First-principles data

Compound, Symmetry, Case, Theory, Remark, Result
KAuO2, Pmmm, temperature: 300, r²SCAN, -, share of the heat-carrying phonons' scattering that is by four-phonon collisions at 300 K by the Boltzmann equation in r2SCAN 16 %; free path beyond which half of the heat is carried at 300 K by the Boltzmann equation in r2SCAN 19.4 nm
CaBr2Cl4, P2/m, -, r²SCAN, -, "electronic permittivity 3.72; lowest optical vibration at Γ 40 cm⁻¹; highest vibration at Γ, with the longitudinal shift 307 cm⁻¹"
α-OsP4, P21/c, -, r²SCAN, -, volume 15.5 Å³/atom
KSbP2Se6, P21, -, r2SCAN+rVV10, without LO-TO splitting, top optical phonon 515 cm-1
Tl2IBr, P4/mmm, -, r2SCAN+rVV10, -, density-of-states mass of the electrons 0.42 mₑ; electron mass in the lightest direction 0.39 mₑ; electron mass in the heaviest direction 0.40 mₑ; electrons' distance to the next band at their edge 0.07 eV; density-of-states mass of the holes 0.58 mₑ; hole mass in the lightest direction 0.49 mₑ
Na2Mg11Ga6, R-3m, -, r²SCAN, -, width of the hyperbolic range of photon energy 0.00 eV; chroma C* 1; lightness L* 90; redness a* 1; yellowness b* 1; least plasma energy over polarisations 4.73 eV
LuSc3Sn3, R3c, -, r²SCAN, -, energy of formation -0.72 eV/atom
NaNb3O8, Cm, -, "r2SCAN, of the electrons alone, at long wavelengths", -, refractive index 2.201; birefringence 0.085
NiPtCuAl, Pmmm, -, r²SCAN, -, density 11.38 g/cm³; cohesive energy 5.03 eV/atom; states at Fermi level 0.26 per eV per atom
Pd3In, Pmmn, -, r²SCAN, -, resistivity at 300 K of a square wire 8 nm wide in r2SCAN 20.1 μΩ cm
Li2AlBS4, I-4, -, r2SCANh, -, calculated band gap 4.08 eV
ZnTlP, P63/mmc, -, r2SCAN+rVV10, -, volume 23.0 Å³/atom
TbCd3, P63/mmc, -, r²SCAN, -, energy of formation -0.34 eV/atom
Ge2ICl7, Cm, -, an optimally tuned hybrid (PBE-based), -, tuned share of exact exchange at short range 45.8 %; spread of the Wannier function that it's tuned on 5.47 Å²
BeSb2, I41/amd, -, r2SCAN+rVV10, -, net moment 0.00 μB/atom
Mg2PdPt4Zn3, Pmmm, -, PBEsol, -, calculated band gap 0.00 eV
SrAlSnH, P3m1, -, r2SCAN+rVV10, -, net moment 0.00 μB/atom
rock salt ScC, -, -, linear response in PBEsol, -, electron-phonon coupling λ 0.59
KB2P2, Pmc21, -, r²SCAN, -, width of the clear window above the lowest plasmon 0.67 eV; width of the hyperbolic range of photon energy 1.59 eV; chroma C* 55; lightness L* 54; redness a* 45; yellowness b* 30
RbNaBr2, Fd-3m, -, r2SCAN+rVV10, -, volume 32.3 Å³/atom
Mg2ZnAs2, P3m1, -, HSE06, -, volume 20.2 Å³/atom
Nb2BeGe2, P4/mbm, -, "a learned potential, on a structure that the potential relaxed and DFT didn't", -, "volume by a learned potential, on a structure that it relaxed and DFT didn't 15.33 Å³ per atom; formation energy by a learned potential, on a structure that it relaxed and DFT didn't -0.124 eV per atom; energy above rivals by a learned potential, on a structure that it relaxed and DFT didn't 309 meV per atom"
Pb3CdTe4, Pm-3m, -, r2SCAN+rVV10, -, calculated band gap 0.00 eV
LuSc(BO3)2, P2/c, -, r²SCAN, -, "hole mass in the heaviest direction 2.89 mₑ; holes' distance to the next band at their edge 0.34 eV; electrons' least distance to the next band, among the states near their edge 0.11 eV; holes' least distance to the next band, among the states near their edge 0.03 eV; distance from the electrons' edge to the other spin's 0.00 eV; distance from the holes' edge to the other spin's 0.00 eV"